Calculated properties

With DFT-r2SCAN, we obtain for Rb2VWO6 in P4/mmm a magnetic moment of 0.0 μB/atom.